Calculated properties

Formula, Symmetry, Case, Method, Remark, Result
Zr3CoGe2, Pnma, "(001) surface, 15.6 Å film", DFT-LDA, -, electronic density of states near the Fermi level (within about 0.2 eV) 0.832 states/eV per atom
monoclinic Ag6Au2Mn, No. 12, "(001) slab, 18.1 Å film", EV93, doubtful, electronic density of states near the Fermi level (within about 0.2 eV) 0.340 states/eV per atom
tetragonal Pt2Sc2Mg, No. 127, "(100) slab, 14.9 Å film", r²SCAN, doubtful, electronic density of states near the Fermi level (within about 0.2 eV) 0.775 states/eV per atom
tetragonal Fe5Ta4Sc, No. 123, "(101) slab, 8.9 Å film", HSE, -, electronic density of states near the Fermi level (within about 0.2 eV) 0.394 states/eV per atom; degree of spin polarisation around EF 29.94 %; highest spin moment of any atom 2.867 μB
tetragonal PtIr3, No. 123, -, r²SCAN+SOC, -, electronic density of states near the Fermi level (within about 0.2 eV) 1.000 states/eV per atom; average Fermi velocity 4.789 10⁵ m/s
trigonal RuLi2Br6, No. 162, "nanosheet, 2 layers", r²SCAN+D3(BJ)-ATM, "doubtful: the run may have ended in a false, metastable or unconverged electronic or spin state", electronic density of states near the Fermi level (within about 0.2 eV) 0.487 states/eV per atom
PdCoTiZr, -, "(110)-oriented film, about 8 Å thick (on the ordered crystal's own axes), with Ir for the outermost Co", r²SCAN, -, electronic density of states near the Fermi level (within about 0.2 eV) 0.786 states/eV per atom
TbTl3, Pm-3m, "(111) surface, 5.4 Å film", DFT-LDA, not the ground state; doubtful, electronic density of states near the Fermi level (within about 0.2 eV) 3.920 states/eV per atom
Ti3CN2, P4/nmm, "(100) surface, 9.0 Å film", HSE, -, electronic density of states near the Fermi level (within about 0.2 eV) 0.297 states/eV per atom
tetragonal Nb5Te4, No. 87, "(110) slab, 14.5 Å film", SOGGA, -, electronic density of states near the Fermi level (within about 0.2 eV) 0.579 states/eV per atom
MnP-type iridium monosilicide, -, "(010) slab, 9.7 Å film", vdW-DF3-opt1, -, electronic density of states near the Fermi level (within about 0.2 eV) 0.535 states/eV per atom
monoclinic Au6Zr2Sc, No. 12, "(100) slab, 8.6 Å film", r²SCAN, -, electronic density of states near the Fermi level (within about 0.2 eV) 0.544 states/eV per atom
WVS4, Cm, "sheet, 1 layer", r²SCAN+D3(BJ), -, electronic density of states near the Fermi level (within about 0.2 eV) 0.439 states/eV per atom
ZrAu2, -, "(100) film, about 7 Å thick, with Pd for the outermost Au", BLYP, -, electronic density of states near the Fermi level (within about 0.2 eV) 1.278 states/eV per atom
Mg3La2Pd2, C2/m, "(100) surface, 14.4 Å film", r²SCAN, -, electronic density of states near the Fermi level (within about 0.2 eV) 0.657 states/eV per atom
hexagonal Y4SnC2Bi, No. 187, "(11-20) slab, 9.0 Å film", HSE, -, electronic density of states near the Fermi level (within about 0.2 eV) 0.249 states/eV per atom
La2YSb2, P4/mbm, "(100) surface, 12.5 Å film", GGA-PBEsol, -, electronic density of states near the Fermi level (within about 0.2 eV) 1.255 states/eV per atom
Ni3Sn-type AlLa3, No. 194, "(0001) slab, 8.1 Å film", WC, -, electronic density of states near the Fermi level (within about 0.2 eV) 1.239 states/eV per atom
Ni4Pt5, -, "(001)-oriented film, about 8 Å thick ({210} on the underlying cubic axes), with Au for the outermost Ni", r²SCAN, -, electronic density of states near the Fermi level (within about 0.2 eV) 0.936 states/eV per atom; degree of spin polarisation around EF -41.23 %; highest spin moment of any atom 0.932 μB
UBC, Cmcm, "(100) surface, 5.4 Å film", SG4, -, electronic density of states near the Fermi level (within about 0.2 eV) 1.397 states/eV per atom
Mn2Fe2Co, R3m, -, HSE, -, electronic density of states near the Fermi level (within about 0.2 eV) 0.950 states/eV per atom
La3Pd2Si2N3, I4/mmm, -, GGA-PBEsol, -, electronic density of states near the Fermi level (within about 0.2 eV) 0.377 states/eV per atom; polycrystalline shear modulus in the Voigt-Reuss-Hill approximation 62.54 GPa; E_Hill 163.8 GPa; C11 180.0 GPa; C12 114.8 GPa; C13 104.4 GPa
orthorhombic NiSrGe2, No. 63, -, GGA-PBEsol, -, electronic density of states near the Fermi level (within about 0.2 eV) 0.506 states/eV per atom
rhombohedral CoIr, No. 166, "(10-11) slab, 9.1 Å film", DFT-LDA, "doubtful: the cells may differ in a second way, such as a distortion that only some of them made, so their differences needn't come from the stated change", electronic density of states near the Fermi level (within about 0.2 eV) 1.305 states/eV per atom; degree of spin polarisation around EF -18.05 %; highest spin moment of any atom 1.757 μB